PBEsol gives a (11-20)-oriented rhombohedral Ga5P4As surface (R3m) (7.8 Å thick film) an average nearest-neighbor distance ⟨dNN⟩ of 2.343 Å, a film thickness (nucleus to nucleus) of 6.614 Å and a shortest interatomic contact of 2.319 Å.